Computed values

Q: What does RPBE ΔSCF on r2SCAN+rVV10 geometries give for a surface Ir atom (bonded to H and 9 Ir; 0.1 Å above the adsorbate-free surface's top heavy atom) beside the adsorbed product of the step N2H4 → NHNH2* + H* (N2H4 dissociates at a bond to H) on bare Ir(111) (coverage 0.98 per nm²) (remark: the product may have lower forms)?
A: The EB(Ir 4f7/2) (EF = 0, calibrated to one experimental line) is 60.55 eV and the ΔBE(Ir 4f7/2) vs. the substrate peak is -0.26 eV.